PF<sub>3</sub> (space group Ama2), (100) in-plane biaxial strain of +1.5%
functional: r2SCAN+D4
remark: doubtful
hole effective mass (harmonic mean over directions): 5.382 mₑ

Hf<sub>7</sub>AlC<sub>2</sub>N<sub>2</sub> (space group Pmm2)
functional: MACE-MPA-0 (machine-learned potential)
enthalpy of formation: -0.86 eV atom⁻¹